DFT results

Calculations on tetragonal Ta₃NbMn₂Ru₆ in I4mm with MACE-MPA-0 (machine-learned potential) yield a formation energy of -0.27 eV atom⁻¹. With HSE, we obtain for orthorhombic KTl₂AgH₄ in Imm2 a computed band gap of 1.17 eV. With r2SCAN+SOC, we obtain for the (100) facet of tetragonal CaAuCuGe₂ in I-4m2 (film 10.6 angstroms in thickness) a computed band gap of 0.00 eV. Calculations on a sheet of rhombohedral AlCl₃ (aluminum chloride) in R-3 (number of layers: 3) with HSE06+D3 yield an electron band mass of 1.31 m0.